DFT results

The recoil ejection of SiH3 from the surface of Si(111), with one H on each top Si atom, then modified (added H: 6.9 per nm²) (kick along the outward normal to the group SiH3 as a whole, which has 1 Si-Si bond to the surface and whose Si lies 0.68 Å below the highest atom, 1.15 nm² cell at 0 K, one trajectory after a recoil of 3.853 eV) was studied in r2SCAN molecular dynamics, where its restoring force on SiH3 at 12.41 fs equals 2.03 eV/Å, its restoring force on SiH3 at 24.79 fs equals 1.90 eV/Å, its restoring force on SiH3 at 40.15 fs equals 1.60 eV/Å, its restoring force on SiH3 at 59.95 fs equals 0.86 eV/Å and its restoring force on SiH3 at 88.55 fs equals 0.38 eV/Å. Within HSE06 on r2SCAN geometries, an O atom (bonded to 2 In and 1 Ga; 2.57 Å from the defect) at an O vacancy holding one H (charge +1; as H on metal; the missing O was bonded to 4 In; nearest metals In at 2.1 Å, In at 2.2 Å, In at 2.3 Å, Ga at 3.3 Å and In at 3.6 Å) in a-InGaO (In:Ga = 1:2) (remark: such values missed their lab check; a learned potential made the glass) is found to have an electric quadrupole coupling constant C_Q of the O-17 nucleus of 4.40 MHz. Within transition-state theory on HSE06-D3(BJ)//r2SCAN+rVV10, MoO2Cl2 adsorbed on a full inhibitor layer of CF3C2H4SH (bound by CF3C2H4SH + OH* → C3H4SF3* + H2O; 2.7 per nm²) on a-Al2O3 with a surface OH coverage of 7.2 per nm² (1.11 nm² cell, gas at 10 Pa) (remark: not checked against measurements; one patch of a glass that a learned potential made; the slab has a lower form; with estimated vibrations) is found to have a log10 of the equilibrium fractional coverage of the molecular (non-dissociated) precursor state at 400 °C, ignoring its reactions of -3.1. Within PBEsol, Zn0.67Mg0.33O (wurtzite), Hf content 2.08% of cation sites, compensating cation vacancies 2.08% of cation sites (stress-free, one quasi-random Zn30Mg16HfO48 cell) (remark: not checked against measurements) is found to have an electromechanical coupling coefficient k_t² of 18.8 %. GaN in the NaCl (B1) structure containing 25% scandium on the metal sites (stress-free, one quasi-random Ga36Sc12N48 cell) was studied in r2SCAN (remark: the same calculation in r2SCAN+rVV10 missed its lab check), where its relative energy with respect to the wurtzite phase equals 512.4 meV per formula unit. Within transition-state theory on ωB97M-V//r2SCAN+rVV10, (benzene)(1,3-cyclohexadiene)ruthenium adsorbed on a full inhibitor layer of (dimethylamino)trimethylsilane (bound by SiMe3(NMe2) + H* → SiC3H9* + C2H7N; 2.8 per nm²), less one molecule per cell, on a-SiO2 with a surface OH coverage of 4.1 per nm² (1.45 nm² cell) (remark: not checked against measurements; one patch of a glass that a learned potential made; the slab has a lower form; with estimated vibrations) is found to have an Arrhenius activation energy of molecular desorption at 250 °C of 0.71 eV, a log10 k_des (k_des in s⁻¹) for desorption of the intact molecule at 150 °C of 9.5, a log10 k_des (k_des in s⁻¹) for desorption of the intact molecule at 250 °C of 11.1 and a log10 k_des (k_des in s⁻¹) for desorption of the intact molecule at 350 °C of 12.2. The reaction Ru(EtCp)2 → C14H17Ru* + H* (by C-H scission, on the surface's metal atoms; Ru(EtCp)2 = bis(ethylcyclopentadienyl)ruthenium) on (2×2) oxygen-covered Ru(0001) surface (¼ ML in threefold hcp sites) (1.01 nm² cell) was studied in RPBE//r2SCAN+rVV10 (remark: r2SCAN+rVV10 missed its lab check on barriers), where its apparent activation energy relative to the separated reactants equals 1.12 eV. Within r2SCAN molecular dynamics, one impact of a neutral 14 eV Ar atom on graphite (0001) substrate (incident at 60° from the normal, on a line that passes 1.62 Å from C at the top and 0.99 Å from C at the top, slab at 0 K) (remark: one trajectory, not a mean) is found to have a final KE of the retained atoms (t = 194 fs) of 2.37 eV, a ΔE_pot at end of run (194 fs) of 1.48 eV and an energy dissipated by the damping representing the surrounding solid by the end of the 194 fs run of 0.91 eV. Within transition-state theory on rev-vdW-DF2//r2SCAN+rVV10, the reaction SiMe3(NMe2) → C5H14NSi* + H* (by C-H scission, with the H going to the surface's N; SiMe3(NMe2) = (dimethylamino)trimethylsilane) on clean TiN(100) surface (1.16 nm² cell, gas at 10 Pa) (remark: this method missed its lab check on sticking probabilities; with estimated vibrations) is found to have a log10[k(250 °C)/s⁻¹] for the adsorbed precursor state reacting of 3.1. Within DD-RSH-CAM, Ag on a lattice site in diamond-cubic Ge (space group Fd-3m) (remark: a charge may not be stable; a further charge may be stable; this method missed its lab check) is found to have a highest stable charge q of 1 e and a lowest stable charge state of -2 e. Ga on N's site in wurtzite GaN (space group P63mc) (net spin 0 μB at charge +4 and 1 μB at charge +3) was studied in r2SCAN (remark: one charge is never the lowest (negative U); such values missed their lab check), where its lattice relaxation energy in charge state +4, starting from the relaxed structure of charge state +3 equals 0.62 eV, its Huang–Rhys factor for lattice relaxation after the charge-state change +3 → +4, evaluated in charge state +4 equals 21, its effective vibrational quantum ħΩ at charge +4 along the generalized coordinate Q between charge states +4 and +3 equals 24 meV, its lattice relaxation energy in charge state +3, starting from the relaxed structure of charge state +4 equals 0.67 eV, its Huang–Rhys factor for lattice relaxation after the charge-state change +4 → +3, evaluated in charge state +3 equals 21 and its effective vibrational quantum ħΩ at charge +3 along the generalized coordinate Q between charge states +4 and +3 equals 27 meV. A top Ga atom (originally bonded to 5 F) carrying 2 OCH3 (the surface has 2 F fewer) on GaF3(01-12) (5-fold-coordinated site) (2.01 nm² cell) was studied in r2SCAN+rVV10 (remark: a state may be metastable), where its Bader charge of the Ga atom equals 2.14 e, its sum of the Bader charges of the ligands equals -1.19 e, its displacement of the Ga atom away from the surface equals 0.14 Å, its minimum Ga-surface bond length equals 1.84 Å and its remaining surface coordination of the Ga atom, ligands excluded equals 3. interstitial F in non-crystalline Ga2O3 (at a site where it rests at charge -1 as a fluoride ion, with F bonded to Ga at 1.95 Å, Ga at 2.00 Å, Fermi level at the conduction band minimum, against ½F2) was studied in HSE06 (remark: a learned potential made the glass; not checked against measurements; one site in one model; includes a lasting rearrangement of the glass), where its formation energy in charge state -1 equals -3.51 eV. cubic Ni2TiMg3 (space group Fd-3m) (r2SCAN structure) was studied in HSE06 + Boltzmann transport with a constant mean free path (remark: the same calculation in r2SCAN missed its lab check), where its weak-field ordinary Hall coefficient at 295 K equals 2.66 ×10⁻¹⁰ m³/C. Interstitial Fe in alpha-SnO (space group P4/nmm) (in the growth that favours it most, with chemical potentials relative to the elements of -0.03 eV for Fe) was studied in r2SCAN+rVV10 with HSE06 band edges (remark: an unsure finite-size correction; a lower state may be missing; not checked against measurements), where its formation energy at the VBM for charge state +2 equals 3.00 eV, its formation energy at the VBM for charge state +1 equals 2.69 eV and its midgap formation energy equals 2.83 eV. 4L-WS2 (AbA CaC AcA CbC) (sites lettered from the bottom, anions in capitals) was studied in optB86b-vdW (remark: not checked against measurements), where its difference in mean electrostatic potential at the atomic sites (layer 2 minus layer 1, counted from the bottom) equals 63.8 mV, its difference in mean electrostatic potential at the atomic sites (layer 3 minus layer 2, counted from the bottom) equals 0.0 mV and its difference in mean electrostatic potential at the atomic sites (layer 4 minus layer 3, counted from the bottom) equals -63.8 mV. m-ZrO2 (space group P21/c) with substitutional Gd at 6.25% and Si at 3.12% of cation sites plus charge-compensating vacancies at 1.56% of O sites (stress-free, one quasi-random Zr29Gd2SiO63 cell) was studied in r2SCAN+rVV10, where its mean Born charge of gadolinium equals 3.98 e, its mean Born charge of zirconium equals 5.26 e, its mean Born charge of silicon equals 3.99 e and its mean Born charge of oxygen equals -2.61 e. Within RPBE//rev-vdW-DF2, the reaction MoO2I2* → MoO2I* + I* on Si-terminated tetragonal MoSi2(112) (remark: the barrier may be too low, as DFT didn't follow the whole path; the top lies below the separated reactants or products) is found to have an ETS − E(gas-phase reactant) of -1.46 eV. the gas-phase dissociative ionization e⁻ + SiMe(SiH3) → Si(SiH3) + CH3⁺ + 2 e⁻ was studied in ωB97M-V//ωB97X-D3(BJ) (remark: not checked against measurements), where its thermochemical threshold Eth(0 K) equals 12.86 eV. Within HSE06, an N dangling bond (backed by two Si) with added H near the interface of nitrided SiO2 on Si(110) (0.2 Å into the Si from interface 2) (remark: one site in one model; shallow levels aren't counted; a lower structure may be missing) is found to have a thermodynamically stable charge state across the entire band gap of Si of 0.00 e. Within r2SCAN, chlorine interstitial (Cl_i) in amorphous In-Zn oxide with In:Zn = 2:1 (charge -1, as a chloride ion, with Cl bonded to Zn at 2.35 Å, In at 2.48 Å) (remark: a learned potential made the glass) is found to have a harmonic frequency of the defect's highest localized mode with the host clamped of 261 1/cm and a Bader charge of that Cl of -0.65 e. Within PBEsol ΔSCF on r2SCAN+rVV10 geometries, a Si atom (bonded to 3 H and N, and to 2 Mo of the surface) of intact adsorbed trisilylamine on adsorbate-free Mo (110) facet (coverage 0.89 per nm²) (remark: not checked against measurements; partly dissociated, with a bond stretched by over 18%; at best metastable, as a reacted form is lower) is found to have a chemical shift of the silicon 2p3/2 binding energy relative to silicon bound to 3 H and N in SiH3(NSi2H6) vapour, after adding the work function that the surface has before adsorption of -1.91 eV. the gas-phase dissociative ionization e⁻ + GaH2Et → GaHEt + H⁺ + 2 e⁻ was studied in ωB97M-V//ωB97X-D3(BJ) (remark: not checked against measurements), where its thermochemical threshold Eth(0 K) equals 16.85 eV. an isolated neutral Ca–Co atom pair (lowest electronic state found, relative to the separate atoms) was studied in scalar-relativistic MP2 (remark: not checked against measurements; far from CCSD(T), as second order isn't enough), where its potential energy of interaction with the atoms 1.1 Å apart equals 32.08 eV, its potential energy of interaction with the atoms 1.2 Å apart equals 16.86 eV, its potential energy of interaction with the atoms 1.3 Å apart equals 7.431 eV and its potential energy of interaction with the atoms 1.4 Å apart equals 2.696 eV. Within r2SCAN+rVV10//rev-vdW-DF2, the reaction Rh(acac)(CO)2* → Rh(acac)(CO)* + CO* on Si-terminated MnP-type RhSi(011) (axes b < a < c) (acac: acetylacetonate) (remark: this method puts whole depositions too far uphill) is found to have an energy change of the surface reaction, each species adsorbed on its own of -0.23 eV. Within r2SCAN + a Boltzmann size-effect model, β-ZnPd (space group P4/mmm) ((110) top surface, current in that plane and perpendicular to [001], single crystal with fully diffuse surfaces) (remark: not checked against measurements; its bulk resistivity comes from a calculation that missed its lab check) is found to have a line resistivity at 295 K (5 nm CD, aspect ratio 1) of 38.3 μΩ-cm, a line resistivity at 295 K (10 nm CD, aspect ratio 1) of 21.4 μΩ-cm and a line resistivity at 295 K (20 nm CD, aspect ratio 1) of 12.8 μΩ-cm. rhombohedral Mo3Te4 (space group R-3) (r2SCAN structure) was studied in PBEsol, where its ballistic conductance per unit area across the (0001) plane equals 0.0614 ×10¹⁵ S/m², its ballistic conductance per unit area across the (10-10) plane equals 0.0903 ×10¹⁵ S/m², its ballistic conductance per unit area across the (11-20) plane equals 0.0890 ×10¹⁵ S/m² and its ballistic conductance per unit area across the (10-11) plane equals 0.0789 ×10¹⁵ S/m². Within PBEsol (partly with r2SCAN force constants) + T-matrix and Boltzmann transport, Mg on the Ga site in zincblende GaAs (space group F-43m) (charge -1, no free-carrier scattering, 1e20 defects/cm³) (remark: the same calculation in r2SCAN missed its lab check on dopants that give free carriers; the defect's scattering is probably a little low) is found to have a LTC at room temperature with the defect modelled solely by changes in interatomic force constants of 25.2 W/(m·K). Within ωB97M-V//ωB97X-D3(BJ), gaseous SiH (name: silylidyne radical) (remark: not checked against measurements) is found to have a vertical ionization energy of 7.72 eV, an EA_vert of 1.11 eV and a vertical detachment energy of the anion of 1.12 eV. Within ωB97M-V//r2SCAN+rVV10, the reaction Si-H* + HfCl4 → Si-Cl* + HfHCl3 on β-Si3N4(0001) with 6.0 Si-H and 6.0 NH per nm² (1.50 nm² cell) (remark: not checked against measurements) is found to have a ΔEr for forming the adsorbed products from the non-interacting reactants of 0.09 eV, an overall reaction energy, separated reactants to separated products of 0.92 eV and an energy cost of desorbing the volatile by-product of 0.83 eV. Within PBEsol, Zn3 cluster on W(110) (lowest form found, unreacted with the surface) (remark: the same calculation in r2SCAN+rVV10 missed its lab check) is found to have an energy per atom to break the cluster up completely into isolated adatoms on the surface of 0.15 eV, a ΔE for detaching one adatom to infinite separation on the surface of 0.28 eV, an E/atom above the bulk metal of -0.40 eV and a mean adsorption energy per atom relative to free atoms (positive = exothermic) of 1.98 eV. Within HSE06 on r2SCAN geometries, an O atom (bonded to 3 In and 1 Zn; 2.73 Å from the defect) at interstitial H (charge -1; as H on metal; nearest metals Zn at 1.6 Å, In at 2.1 Å, Zn at 2.6 Å, Zn at 2.7 Å and Zn at 3.1 Å) in amorphous mixed oxide of indium, gallium and zinc in the atomic proportions 3:1:2 (remark: such values missed their lab check; a learned potential made the glass; usually not the lowest form at this charge; the sign means little, as η is near 1) is found to have an electric quadrupole coupling constant C_Q of the O-17 nucleus of 1.53 MHz.